First-principles data

| Compound | Space group | Functional | Result |
|---|---|---|---|
| InMoZr2 | P4/mmm | PBEsol | density 8.240 g/cm³; mean distance to the nearest neighbour 2.909 Å; lattice constant a 3.442 Å; lattice constant c 6.690 Å; mean distance from the Mo site to its 8 nearest neighbours 2.863 Å |
| In2Ga2AlSb5 | Imm2 | BLYP | calculated band gap 0.00 eV |